Calculated properties

Compound & Symmetry & Method & Atomic volume [Å³ per atom] \\
\hline
Ga2TeSe & R3m, No. 160 & HSE06+D3 & 26 \\
SnCdCa2Te4 & P4/mmm, No. 123 & r²SCAN+rVV10 & 31 \\
Ce2Tl2O7 & Fd-3m, No. 227 & DFT-r2SCAN & 15 \\
Ti6Au2N5 & R-3m, No. 166 & DFT-r2SCAN & 11 \\
CdTl2O2 & P-3m1, No. 164 & DFT-r2SCAN & 19 \\
Cs7O2Te & I4/mmm, No. 139 & r²SCAN+rVV10 & 50 \\
Al4Si & I4/m, No. 87 & DFT-r2SCAN & 15 \\
Mo2Rb3O8 & C2/m, No. 12 & r²SCAN+U & 19 \\